Simulation summary

Task: estimate the r2SCAN meta-GGA result for interstitial He at the Lomer edge dislocation in C [Fd-3m] (Burgers vector 1/2⟨110⟩, line along ⟨110⟩, glide plane (001), core structure: 5/7 ring, one defect per 10.1 Å of line) (remark: the crystal between the cell's cores is strongly sheared).
Answer: distance from He to its nearest atom (at the core, charge 0) 1.87 Å, Löwdin charge of He (at the core, charge 0) 0.07 e, distance of its best site from the core's centre (charge 0) 0.3 Å and excess Voronoi volume of its best site in the clean core (charge 0) 7.5 %

Task: estimate the r2SCAN meta-GGA result for interstitial He at the Frank partial of interstitial type in Si [Fd-3m] (Burgers vector 1/3⟨111⟩, line along ⟨110⟩, fault plane (111), core structure: 5/7 ring, with every atom fourfold, one defect per 15.4 Å of line).
Answer: distance from He to its nearest atom (in the bulk, charge 0) 2.40 Å, Löwdin charge of He (in the bulk, charge 0) 0.06 e and relaxation volume (in the bulk, charge 0) 4.4 Å³